{"compound": "atomic H adsorbed on Al-terminated Al3Ta(110) precovered with 15.8 Ta per nm²", "system": "1.4 nm² cell", "method": "r2SCAN+rVV10//rev-vdW-DF2", "remark": "the same calculation in rev-vdW-DF2 missed its lab check on clean surfaces", "formation energy w.r.t. H2 gas [eV]": -1.27, "shift in adsorption energy vs. the clean surface (positive if weaker) [eV]": -1.32}
{"compound": "a-In-Zn-O (cation ratio In:Zn = 2:1)", "system": "In atom (bonded to 6 O at 2.10 to 2.40 Å), defect-free, melt-quenched sample 5", "method": "LAK on r2SCAN geometries", "remark": "such values missed their lab check, which had only other elements; a learned potential made the glass", "quadrupole coupling constant C_Q of ¹¹⁵In [MHz]": 114}
{"compound": "Zn2SiO4 with an amorphous structure", "system": "reaction Zn-O + NH3 → Zn-NH2 + H-O of one molecule with one Zn-O bond, a single bond of length 3.35 Å selected for low TS energy, target Zn bound to 3 O, departing O bound to 1 Si plus 2 Zn at 65°, 113° and 139° from the bond", "method": "PBE0-D3(BJ) on r2SCAN+rVV10 geometries", "remark": "a learned potential made the glass", "calculated E_g(Γ) before the molecule arrives [eV]": 4.80, "calculated band gap E_g of the simulation cell (Γ point, pre-reactive complex) [eV]": 4.91}
{"compound": "InP", "space_group": "No. 216", "system": "Cu_In at the In core of the perfect 60° dislocation, Burgers vector 1/2⟨110⟩, line along ⟨110⟩, glide plane (111), core structure: glide set, with a 5/7 ring and a single period, one defect per 16.7 Å of line", "method": "DFT (r2SCAN)", "distance between copper and its closest atom in the bulk, charge -2 [Å]": 2.31, "q_Löwdin(Cu), bulk, defect charge -2 [e]": 0.76}
{"compound": "Ti5Si3", "space_group": "No. 193", "system": "bromine trapped by the titanium vacancy, most stable of the nonequivalent Ti vacancy sites, Br with 5 Ti and 3 Si neighbors, including vacancy formation, Br and Ti chemical potentials set by Br2 gas and pure Ti", "method": "r2SCAN+rVV10 on rescaled r2SCAN geometries", "remark": "not checked against measurements", "solution energy E_sol excluding zero-point energy [eV]": 2.14, "impurity solution energy after r2SCAN zero-point correction [eV]": 2.17}
{"compound": "the reaction (Cp)* → cyclo[CCHCHCHCH]* + H* on Si-terminated NiSi2(111) precovered with 5.2 CH3 per nm²", "system": "1.15 nm² cell", "method": "r2SCAN+rVV10//rev-vdW-DF2", "remark": "the same calculation in rev-vdW-DF2 missed its lab check on clean surfaces' barriers", "activation energy (E_a) relative to the adsorbed reactant state [eV]": 1.14, "reverse activation energy relative to the separately adsorbed products [eV]": 1.30, "E_TS(covered) − E_TS(clean), both relative to the gas phase [eV]": 0.48}
{"compound": "adsorbate-free RuAl(110)", "system": "ordered monolayer of the alkyne C14H26 (R-C≡CH → RCC* + ½ H2, R = dodecyl), areal density 3.99 nm⁻², 1-molecule supercell", "method": "r2SCAN+rVV10 on rev-vdW-DF2 geometries", "remark": "not checked against measurements; r2SCAN+rVV10's magnetism here may be an artefact", "per-molecule reaction energy ΔE_r (from the uncoated surface and gaseous reactant, ΔE_r < 0 favorable) [eV]": -3.42, "work function of the unfunctionalized surface [eV]": 4.81}
{"compound": "bare β-Ga2O3(010)", "system": "ordered monolayer of the thiol C12H26S (R-SH → RS* + H*, R = dodecyl, H* on a surface anion), 2.91 molecules per nm², 2 per cell", "method": "rev-vdW-DF2", "N_gauche in the tails [per cell]": 0, "average number of bonds anchoring the adsorbate to the surface [per molecule]": 1.5, "average S–Ga bond length (molecule–surface) [Å]": 2.33}